Simulation summary

Compound	Space group	Method	Result
Al₂Y₂Ge	Cmcm, orthorhombic	r2SCAN meta-GGA	elastic stiffness C44 57.1 GPa; elastic stiffness C55 74.8 GPa; elastic stiffness C66 53.7 GPa
Cs2YAgAt6	Fm-3m	r²SCAN+rVV10	Cs 5p orbital occupancy per atom 6.0; centre of gravity of the occupied Cs 5p states with respect to the top of the valence band -8.00 eV; Y 4d orbital occupancy per atom 1.8; centre of gravity of the occupied Y 4d states with respect to the top of the valence band -2.12 eV; Ag 4d orbital occupancy per atom 9.9; centre of gravity of the occupied Ag 4d states with respect to the top of the valence band -3.08 eV
IrNi₂TlO₆	R3, rhombohedral	r²SCAN+U	average Tl Bader charge 1.55 e; average Ni Bader charge 1.35 e; average Ir Bader charge 2.02 e; average O Bader charge -1.05 e
Sc3Ir4Al	Pmmm	r2SCAN meta-GGA	Sc 3d orbital occupancy per atom 1.9; Sc 3d-band center vs. EF (occupied states) -3.29 eV; Ir 5d orbital occupancy per atom 8.1; Ir 5d-band center vs. EF (occupied states) -3.35 eV; Al 3p orbital occupancy per atom 2.3; Al 3p-band center vs. EF (occupied states) -4.42 eV
Mo₃TlO₈	C2/m, monoclinic	r²SCAN+U	CBM effective mass 2.90 mₑ
V4WMo	F-43m	r2SCAN meta-GGA	wavelength of the reflectance dip 700 nm; reflectance at the dip minimum 57 %
Ta₂CAs	P6₃/mmc, hexagonal	r2SCAN meta-GGA	Ta 5d orbital occupancy per atom 3.9; Ta 5d-band center vs. EF (occupied states) -4.21 eV; C 2p orbital occupancy per atom 3.3; C 2p-band center vs. EF (occupied states) -5.39 eV; As 4s orbital occupancy per atom 1.5; As 4s-band center vs. EF (occupied states) -12.42 eV
PdHgCuO₄	Imma, orthorhombic	HSE06 hybrid DFT	theoretical minimum direct band gap 2.00 eV; theoretical energy gap including spin-orbit interaction 1.73 eV